{"compound": "SiO2(101) (α-cristobalite, 4.9 single silanols/nm²)", "system": "band of the O-H stretch of hydrogen-bonded OH bonded to Si (2 modes per cell) at the reacting site before the step Hf-O-H* + ZnEt2 → Hf-O-ZnEt* + C2H6 (earlier: HfCl4 binds at O-H and loses Cl as HCl, then H2O replaces the grafted group's Cl with OH, releasing HCl (three times)), 1.6 nm² cell", "method": "GGA-PBEsol", "mean length of the stretching bonds [Å]": 1.004}